According to v2-sregTM, CdI2-type zirconium ditelluride (-2% uniaxial strain along [11-20]) has a density of states within about 0.2 eV of the Fermi level of 0.289 states/eV per atom and a mean Fermi velocity of 4.310 10⁵ m/s.